r2SCAN gives C_O with an additional F near the a-SiO2/a-InGaZnO4 interface, model 2 (3.7 Å deep in a-InGaZnO4, measured from interface 1) (remark: one site in one model; one charge is only metastable; includes a wider rearrangement of the stack; an unsure charge correction; the same calculation in HSE06 missed its lab check) a (+5/+4) charge transition level above the VBM of amorphous InGaZnO4 of 3.61 eV.

HSE06 gives an O vacancy with extra NH, near the a-Al2O3/a-InGaZnO4 interface (0.7 Å deep in a-InGaZnO4, measured from interface 2) (remark: one site in one model; a metastable level; the passivant doesn't stay bonded at the defect; includes a wider rearrangement of the stack; an unsure charge correction; this method missed its lab check) a (+6/+4) charge transition level above the VBM of amorphous InGaZnO4 of 1.40 eV.